{"compound": "MgRb2Te2", "space_group": "No. 72", "method": "r²SCAN+rVV10", "F_vib including zero-point energy at 50 K [meV atom⁻¹]": 17, "F_vib including zero-point energy at 100 K [meV atom⁻¹]": 8, "F_vib including zero-point energy at 200 K [meV atom⁻¹]": -25, "F_vib including zero-point energy at 298 K [meV atom⁻¹]": -69, "F_vib including zero-point energy at 600 K [meV atom⁻¹]": -249, "F_vib including zero-point energy at 1000 K [meV atom⁻¹]": -547}